Computed values

With SOGGA11, we obtain for monoclinic Y3GaCu4O8 [C2/m, no. 12] (remark: doubtful: it includes the strain energy of another functional's geometry) an energy relative to the composition-weighted average of YCuO2 and GaCuO2 in their P63/mmc forms of 66.68 meV atom⁻¹.